crystal & symmetry & system & method & calculated band gap [eV] \\
\hline
tetragonal spinel Mn$_2$CuO$_4$ & - & - & r²SCAN & 0.00 \\
Ca2MnAs2 & Ibam & - & r²SCAN & 1.39 \\
GaBaKTe$_5$ & I4/mcm & - & r2SCAN+rVV10 & 0.76 \\
LuLi$_3$I$_6$ & P$\bar{3}$1m & - & HSE & 4.35 \\
Ir$_6$VZr & P4/mmm & - & GGA-PBE & 0.00 \\
UNCl & R$\bar{3}$m & - & r2SCAN+rVV10 & 0.00 \\
ordered Zr$_{0.5}$Ti$_{0.5}$Ga & P4/mmm & - & r²SCAN & 0.00 \\
SnPtCs$_2$ & Cmcm & nonmagnetic calculation & r²SCAN & 0.00 \\
BaLuScO4 & Cmcm & - & r²SCAN & 4.01 \\
Sr$_2$Sc$_2$B$_4$O$_{11}$ & P$\bar{1}$ & - & r²SCAN & 5.02 \\
BaCaAs & I4/mmm & - & HSE & 0.00 \\
TiKCl$_3$ & P6$_3$/mmc & - & r²SCAN & 0.79 \\